Simulation summary

rev-vdW-DF2 gives Tl2Ga2S3Se (R3m) a ΔEf of -0.4 eV/atom.
CHGNet 0.3.0 (machine-learned potential) gives monoclinic Pt3Si (-1.5% isotropic strain within the (001) plane) a cell volume per atom of 15 Å³ per atom.
HSE06+D3(BJ) predicts that C6H14N4O4Te2 (P-1) (P = 0.5 GPa) has a calculated energy gap of 2.6 eV.
hybrid DFT (HSE06) predicts that Mn6FeGaC2 (Fm-3m) has an electronic DOS in a window of about ±0.2 eV centered on the Fermi energy of 0.274 states/eV per atom, a near-EF spin polarization of -21.81 % and a maximum site-projected spin moment of 3.318 Bohr magnetons.